Simulation summary

| compound | system | method | remark | result |
|---|---|---|---|---|
| wurtzite aluminum nitride | S_N, charge 0, spin 1/2, about Cs symmetry, nucleus: Al with 4 N at 1.90 to 1.93 Å, 2.66 Å from the atom with the most spin, mean of 2 alike | DD-PBE0 on HSE06 geometries | - | quadrupole coupling eQVzz/h of ²⁷Al 2.04 MHz; net spin on the atom (in its Voronoi cell) 0.117 electrons |
| sapphire (alumina) | Ga_Al-Oᵢ associate, charge -1, spin 1/2, about C1 symmetry, nucleus: Al with 6 O at 1.84 to 2.04 Å, 2.73 Å from the atom with the most spin | HSE06 | this charge is never the stable one | quadrupole coupling eQVzz/h of ²⁷Al -7.44 MHz; field-gradient asymmetry η 0.75; net spin on the atom (in its Voronoi cell) -0.005 electrons; net s spin on the atom (in its PAW sphere) -0.001 electrons; net p spin on the atom (in its PAW sphere) -0.002 electrons; net d spin on the atom (in its PAW sphere) -0.001 electrons |